Computed values

| formula | symmetry | system | method | remark | result |
|---|---|---|---|---|---|
| LaSi$_2$TaO$_8$ | I$\bar{4}$, no. 82 | N$_{\mathrm{O}}$ (site 2 of 2), 1 in every 32 substituted | vdW-DF-C09 | - | total spin magnetic moment of the cell 1 μ_B; largest on-site spin moment 0.605 μ_B |
| TiMnO$_4$ (titanium manganese oxide) | P2$_1$/c, no. 14 | neutral V$_{\mathrm{Ti}}$, calculated in a cell of 36 atoms | HSE06 hybrid DFT | doubtful | total spin magnetic moment of the cell 4 μ_B; largest on-site spin moment 2.697 μ_B |
| K$_3$YV$_2$O$_8$ (potassium yttrium vanadium oxide) | P$\bar{3}$m1, no. 164 | Cl$_{\mathrm{O}}$ (2-fold site), with 4.17% chlorine | r2SCAN meta-GGA | - | total spin magnetic moment of the cell 0.999 μ_B; largest on-site spin moment 0.884 μ_B |
| SnTeS$_4$ | - | Bi$_{\mathrm{Sn}}$ in a sheet, 1 in every 12 substituted | HISS | doubtful | total spin magnetic moment of the cell 1 μ_B |
| CaGaAlS$_4$ (calcium gallium aluminum sulfide) | Cmcm, no. 63 | neutral V$_{\mathrm{Al}}$, calculated in a cell of 56 atoms | r2SCAN meta-GGA | - | total spin magnetic moment of the cell 1 μ_B; largest on-site spin moment 0.195 μ_B |
| hexagonal magnesium boronitride | - | Se$_{\mathrm{B}}$, with 25% selenium | HSE06 hybrid DFT | doubtful | total spin magnetic moment of the cell 0.500 μ_B; largest on-site spin moment 0.110 μ_B |
| antifluorite dimagnesium germanide | Fm$\bar{3}$m, no. 225 | Zr$_{\mathrm{Mg}}$, 1 in every 16 substituted | TASK | doubtful: the moment doesn't fit the electron count, so bands are partly filled on this k-mesh | total spin magnetic moment of the cell 1.778 μ_B; largest on-site spin moment 0.704 μ_B |
| fergusonite gadolinium orthoniobate | - | Ta$_{\mathrm{Gd}}$, 1 in every 4 substituted | r2SCAN+SOC | - | total spin magnetic moment of the cell 18.94 μ_B; largest on-site spin moment 6.681 μ_B; largest absolute orbital contribution to an atom's magnetic moment 0.101 μ_B |
| L21 AlCu$_2$Ti | - | Co$_{\mathrm{Al}}$, 1 in every 8 substituted | r2SCAN meta-GGA | doubtful | total spin magnetic moment of the cell 2.342 μ_B |
| Ca$_2$Ga$_2$O$_5$ (calcium gallium oxide) | Ima2, no. 46 | Cd$_{\mathrm{Ga}}$ (4-fold site), with 12.5% cadmium | mTASK | doubtful: the moment doesn't fit the electron count, so bands are partly filled on this k-mesh | total spin magnetic moment of the cell 0.778 μ_B; largest on-site spin moment 0.147 μ_B |
| Na2Ti6O13 | P-1 | Ta substituting for Ti (site 2 of 3), 1 in 12 | r2SCAN meta-GGA | - | total spin magnetic moment of the cell 1 μ_B; largest on-site spin moment 0.159 μ_B |
| BaCa2MgSi2O8 | P-3 | Sb substituting for Si, 1 in 6 | r2SCAN meta-GGA | - | total spin magnetic moment of the cell 1 μ_B; largest on-site spin moment 0.253 μ_B |
| AgNi2GaF8 | Cmmm | neutral F vacancy (3-fold site), 24-atom cell | r2SCAN+rVV10 | - | total spin magnetic moment of the cell 7 μ_B; largest on-site spin moment 1.732 μ_B |
| Na$_2$KSbCl$_6$ | R3, no. 146 | neutral Cl$_{\mathrm{i}}$, calculated in a cell of 30 atoms | DFT-LDA | doubtful | total spin magnetic moment of the cell 0.490 μ_B; largest on-site spin moment 0.086 μ_B |
| Al$_3$Ga$_3$P$_4$As$_2$ | P3m1, no. 156 | neutral V$_{\mathrm{Al}}$ (site 3 of 3), calculated in a cell of 48 atoms | DFT-LDA | doubtful | total spin magnetic moment of the cell 1.021 μ_B |
| ZnMoO4 | P2/c | Ag substituting for Zn, 1 in 4 | HSE06 hybrid DFT | - | total spin magnetic moment of the cell 1 μ_B; largest on-site spin moment 0.543 μ_B |
| RbAgO2 | C2/c | P substituting for O, 1 in 16 | r2SCAN meta-GGA | - | total spin magnetic moment of the cell 1 μ_B; largest on-site spin moment 0.475 μ_B |
| Hg4Zn2Se3Te3 | P3m1 | Cu substituting for Zn (next to 4 Se), 1 in 6 | optB88-vdW | doubtful: the moment doesn't fit the electron count, so bands are partly filled on this k-mesh | total spin magnetic moment of the cell 0.772 μ_B; largest on-site spin moment 0.165 μ_B |
| 21R-carborundum | - | Na$_{\mathrm{Si}}$ (site 6 of 7), with 3.57% sodium | r2SCAN meta-GGA | - | total spin magnetic moment of the cell 1 μ_B; largest on-site spin moment 0.301 μ_B |
| hexagonal diamond elemental silicon | P6$_3$/mmc, no. 194 | F$_{\mathrm{Si}}$, 1 in every 36 substituted | DFT (PBEsol) | doubtful | total spin magnetic moment of the cell 0.334 μ_B; largest on-site spin moment 0.026 μ_B |
| cubic monocalcium silicate perovskite | - | Rh$_{\mathrm{Ca}}$, 1 in every 8 substituted | r2SCAN+SOC | - | total spin magnetic moment of the cell 2.981 μ_B; largest on-site spin moment 2.404 μ_B; largest absolute orbital contribution to an atom's magnetic moment 0.299 μ_B |
| platinous sulfide | P4$_2$/m, no. 84 | Co$_{\mathrm{Pt}}$ (site 3 of 3), with 6.25% cobalt | r2SCAN+rVV10 | - | total spin magnetic moment of the cell 1 μ_B; largest on-site spin moment 1.107 μ_B |
| BaZrGeO5 | C2/c | neutral Ba vacancy, 32-atom cell | r2SCAN+rVV10 | - | total spin magnetic moment of the cell 2 μ_B; largest on-site spin moment 0.457 μ_B |
| Ba$_3$NiO$_4$ (barium nickel oxide) | R$\bar{3}$c, no. 167 | F$_{\mathrm{O}}$ (next to 6 Ba), 1 in every 16 substituted | r2SCAN+rVV10 | - | total spin magnetic moment of the cell 7 μ_B; largest on-site spin moment 1.365 μ_B |
| Nb-Mo-Co-Al compound NbMoCo$_8$Al$_2$ | P3m1, no. 156 | neutral V$_{\mathrm{Al}}$ (next to 3 Al, 12 Co and 1 Nb), calculated in a cell of 36 atoms | DFT (PBEsol) | doubtful | total spin magnetic moment of the cell 8.157 μ_B |
| HSbS2 | P-1 | neutral Sb-on-S antisite (next to 1 H), 32-atom cell | DFT-LDA | doubtful | total spin magnetic moment of the cell 0.266 μ_B; largest on-site spin moment 0.046 μ_B |
| PbCuK$_2$N$_6$O$_{12}$ | Fmmm, no. 69 | neutral Cu$_{\mathrm{i}}$, calculated in a cell of 44 atoms | HSE06 hybrid DFT | - | total spin magnetic moment of the cell 1 μ_B |
| AgNCO | Cmcm, no. 63 | Cr$_{\mathrm{Ag}}$, with 25% chromium | r2SCAN+D3(BJ) | doubtful: the moment doesn't fit the electron count, so bands are partly filled on this k-mesh | total spin magnetic moment of the cell 4.075 μ_B; largest on-site spin moment 3.325 μ_B |
| PbCoO₆At | P312, trigonal | neutral point defect Hᵢ, 27-atom cell | PBEsol+U | doubtful: the run may have ended in a false, metastable or unconverged electronic or spin state | total spin magnetic moment of the cell 7.001 μ_B; largest on-site spin moment 2.612 μ_B |
| Ba$_3$W$_2$O$_9$ (barium tungsten oxide) | R$\bar{3}$c, no. 167 | Gd$_{\mathrm{Ba}}$, 1 in every 6 substituted | PBEsol+SOC | - | total spin magnetic moment of the cell 5.995 μ_B; largest on-site spin moment 6.559 μ_B; largest absolute orbital contribution to an atom's magnetic moment 0.172 μ_B |
| scheelite-type yttrium vanadate | - | neutral Vac$_{\mathrm{O}}$, calculated in a cell of 24 atoms | LAK | - | total spin magnetic moment of the cell 2 μ_B; largest on-site spin moment 1.562 μ_B |
| SrPdBi$_2$O$_6$ (strontium palladium bismuth oxide) | R3, no. 146 | Te$_{\mathrm{Bi}}$ (site 2 of 2), 1 in every 8 substituted | DFT (PBEsol) | - | total spin magnetic moment of the cell 1 μ_B; largest on-site spin moment 0.512 μ_B |